First-principles data

Formula & Symmetry & Functional & Remark & Mixing enthalpy with respect to R-3 SrMg2As2O8 and R-3 SrCd2As2O8 [meV atom⁻¹] \\
\hline
SrMgCdAs2O8 & R3 & DFT-r2SCAN & doubtful: the cell and its end members may not have kept one structure & 21.88 \\